r2SCAN+rVV10 gives MgMnTe2 (space group P-3m1) an incompressibility of 55 GPa.